First-principles data

Compound	Symmetry	Method	Remark	Formation energy per atom [eV per atom]
BaMg2Au	R3m, No. 160	r2SCAN	-	-0.41
BaY3Ru	Pmma, No. 51	BLYP	doubtful: it includes the strain energy of another functional's geometry	-0.28